First-principles data

We ran HSE06-D3//r²SCAN+rVV10 on Ti(OMe)4 adsorbed on amorphous HfO2 with 6.7 OH per nm² (coverage 0.84 per nm², intact) (remark: not checked against measurements; one small patch, and a learned potential made the glass; counts from the monomer, though the vapour can be largely dimers; a bond of the surface opens) and found that its electronic adsorption energy ΔE_ads, exothermic negative is -2.50 eV. When HNEt2 adsorbed on hydroxylated α-Al2O3(0001), with 15.3 bridging OH per nm² (adsorbed as the whole molecule, 0.73 per square nanometre) is calculated with RPBE-D3//r²SCAN+rVV10 (remark: not checked against measurements), the electronic adsorption energy ΔE_ads, exothermic negative is -0.76 eV. When EtOH adsorbed on α-cristobalite SiO2(101) with 4.9 Si-CH3 per nm² (adsorbed as the whole molecule, 0.61 per square nanometre) is calculated with RPA+rSE@PBEsol//r²SCAN+rVV10 (remark: not checked against measurements), the electronic adsorption energy ΔE_ads, exothermic negative is -0.41 eV. We ran ωB97M-V//r²SCAN+rVV10 on pyridine adsorbed on Si(111), with one Cl on each top Si atom (adsorbed as the whole molecule, 0.87 per square nanometre) (remark: not checked against measurements) and found that its electronic adsorption energy ΔE_ads, exothermic negative is -0.36 eV.